HSE06 run on Ga dangling bond (backed by three N) with added H near the interface of SiO2 on the polar faces of Al0.25Ga0.75N, 0.5 Å from interface 1 on the Al₀.₂₅Ga₀.₇₅N side, metal-face Al₀.₂₅Ga₀.₇₅N(0001) in contact with SiO₂ (remark: one site in one model; a lower structure may be missing; the passivant doesn't stay bonded at the defect; the defect moves or rebonds away from this site; not checked against measurements) finished: binding energy (positive if bound) relative to interstitial H 4.8 Å into the Al0.25Ga0.75N (Fermi level at the VBM of Al0.25Ga0.75N) = 0.8 eV, binding energy (positive if bound) relative to interstitial H 4.8 Å into the Al0.25Ga0.75N (Fermi level at mid-gap of Al0.25Ga0.75N) = 0.8 eV